Calculated properties

formula; symmetry; method; volume [Å³ per atom]
SrLa2ZrO6; R3; SevenNet-l3i5 (machine-learned potential); 16.5
BaPbWO6; P312; DFT-PBEsol; 16.3